Simulation summary

r²SCAN+rVV10 run on bulk LaCl3 crystal [P63/m], etch reaction LaCl3(s) + 3 Hdmae(g) → La(dmae)3(g) + 3 HCl(g) (dmae = 2-dimethylaminoethoxide) finished: overall reaction energy per removed atom = 3.91 eV
r²SCAN+rVV10 run on bulk ZrO2 crystal [P21/c], etch reaction ZrO2(s) + 4 CH3COOH(g) → Zr(CH3COO)4(g) + 2 H2O(g) finished: overall reaction energy per removed atom = 0.23 eV
RPBE//r²SCAN+rVV10 run on (01-12) face of α-AlF3 after addition of one AlF3 formula unit, reaction Al* + 3 F* + 3 CF3COOH(g) → Al(CF3COO)3(g) + 3 HF(g) at the added Al atom (originally bonded to 5 F), periodic surface cell, 1.92 nm² in area (remark: r2SCAN+rVV10 missed its lab check on which materials etch) finished: overall reaction energy per removed atom = 2.29 eV
ωB97M-V//r²SCAN+rVV10 run on fluorinated anatase TiO2(101), with 10.3 F per nm², reaction Ti* + 4 F* + HI(g) → Ti vacancy + TiF3I(g) + HF(g) at a top Ti atom (originally bonded to 4 O and 2 F), 1.16 nm² cell (remark: r2SCAN+rVV10 missed its lab check on which materials etch) finished: overall reaction energy per removed atom = 3.97 eV
RPBE//r²SCAN+rVV10 run on chlorinated monoclinic HfO2(-111), with 9.2 Cl per nm², reaction Hf* + 4 Cl* + 4 iPrOH(g) → Hf vacancy + Hf(OiPr)4(g) + 4 HCl(g) at a top Hf atom (originally bonded to 4 O and 3 Cl), 1.31 nm² cell (remark: r2SCAN+rVV10 missed its lab check on which materials etch; includes the strain of a crowded layer; may include a rearrangement of the surface) finished: overall reaction energy per removed atom = -1.12 eV
HSE06-D3(BJ)//r²SCAN+rVV10 run on clean MgO(100) slab, reaction Mg* + 2 HCl(g) + THF(g) → Mg vacancy holding 2 H + MgCl2(THF)(g) at a top Mg atom (originally bonded to 5 O), periodic surface cell, 1.41 nm² in area (remark: not checked against measurements) finished: overall reaction energy per removed atom = -0.03 eV
ωB97M-V//r²SCAN+rVV10 run on bulk NiF2 crystal [P42/mnm], etch reaction NiF2(s) + HNMe2(g) → NiF(NMe2)(g) + HF(g) (remark: only r2SCAN+rVV10 has a lab check's verdict) finished: overall reaction energy per removed atom = 3.85 eV
r²SCAN+rVV10 run on GaF3 (01-12) facet at its site of sixfold coordination, reaction Ga* + 3 F* + Ga(NMe2)3(g) → Ga vacancy + GaF2(NMe2)(g) + GaF(NMe2)2(g) at a top Ga atom (originally bonded to 6 F), periodic surface cell, 2.01 nm² in area (remark: this method missed its lab check on which materials etch) finished: overall reaction energy per removed atom = 4.17 eV
r²SCAN+rVV10 run on CoCl2(10-14) with one added CoCl2 unit, reaction Co* + 2 Cl* + HCOOH(g) → CoCl(HCOO)(g) + HCl(g) at the added Co atom (originally bonded to 4 Cl), 1.49 nm² cell (remark: this method missed its lab check on which materials etch) finished: overall reaction energy per removed atom = 1.63 eV
rev-vdW-DF2//r²SCAN+rVV10 run on CuCl2(001), reaction Cu* + 2 Cl* + 2 PF3(g) → Cu vacancy + CuCl2(PF3)2(g) at a top Cu atom (originally bonded to 4 Cl), 1.67 nm² cell (remark: not checked against measurements; a lower magnetic state may exist; its electronic state is in doubt) finished: overall reaction energy per removed atom = 1.92 eV
rev-vdW-DF2//r²SCAN+rVV10 run on bulk CuCl crystal [F-43m], etch reaction CuCl(s) + Htfac(g) → Cu(tfac)(g) + HCl(g) (tfac = trifluoroacetylacetonate) (remark: only r2SCAN+rVV10 has a lab check's verdict) finished: overall reaction energy per removed atom = 2.32 eV
r²SCAN+rVV10 run on α-PdCl2(110), reaction Pd* + 2 Cl* + 2 PEt3(g) → Pd vacancy + PdCl2(PEt3)2(g) at a top Pd atom (originally bonded to 4 Cl), periodic surface cell, 1.55 nm² in area (remark: not checked against measurements) finished: overall reaction energy per removed atom = -0.12 eV
r²SCAN+rVV10 run on fluorinated rutile SnO2(110) slab with 9.3 surface F per nm², reaction Sn* + 4 F* + 3 Zn(C2H5)2(g) → Sn vacancy + SnF(C2H5)3(g) + 3 ZnF(C2H5)(g) at a top Sn atom (originally bonded to 5 O and 1 F), periodic surface cell, 1.29 nm² in area (remark: this method missed its lab check on which materials etch; sensitive to the slab's thickness) finished: overall reaction energy per removed atom = 4.23 eV
HSE06-D3(BJ)//r²SCAN+rVV10 run on bulk FeCl2 [C2/m], etch reaction FeCl2(s) + 2 CO(g) → FeCl2(CO)2(g) (remark: only r2SCAN+rVV10 has a lab check's verdict) finished: overall reaction energy per removed atom = 1.02 eV